First-principles data

Task: estimate the HSE result for an Ga3≡N• dangling bond near the SiO2/polar GaN interfaces (1.0 Å from the SiO2/N-face GaN(000-1) interface (interface 2), on the GaN side) (remark: one site in one model; shallow levels aren't counted).
Answer: stable charge with the Fermi level at the VBM of GaN 0.00 e and stable charge with the Fermi level at the CBM of GaN -1 e